DFT results

| Formula | Space group | Case | Theory | Remark | Result |
|---|---|---|---|---|---|
| HfZrO4 | P-4m2 | -1% biaxial strain in the (001) plane | r2SCAN meta-GGA | - | atomic volume 11 Å³ per atom |
| FeGe2 | Fmmm | - | r2SCAN+rVV10 | - | magnetization M 0.0 μ_B/atom |
| VSnAs2Cl2 | P2/m | at 0.5 GPa | rVV10 | - | near-Fermi-level density of states (DOS, window half-width ≈ 0.2 eV) 0.554 states/eV per atom; spin polarization near the Fermi level 40.39 %; highest spin moment of any atom 0.808 μ_B |
| KBiO3 | R-3c | - | HSE06@PBE | doubtful: the step to a band edge, which was taken from another method's bands, may not hold here | calculated smallest valence-to-conduction band gap at the same k-point 0.507 eV |
| RuNiCo3 | I4mm | - | PET-OMat-S (machine-learned potential) | - | wavenumber of the lowest-lying optical phonon at the Brillouin zone centre (negative if imaginary) 142.4 cm⁻¹ |
| Sc2InN3 | P-3m1 | - | PET-OMat-S+D3(BJ) (machine-learned potential) | - | atomic volume 12 Å³ per atom |
| AlScGaInSe<sub>6</sub> | R3 | - | DFT (PBEsol) | - | atomic volume 23 Å³ per atom |
| CuAgBr<sub>2</sub> | R3m | +2.25% [0001] uniaxial strain, lateral dimensions fixed | GFN1-xTB (tight binding) | - | E<sub>strain</sub> 2.820 meV per atom; uniaxial normal stress (compression negative) 1.433 GPa |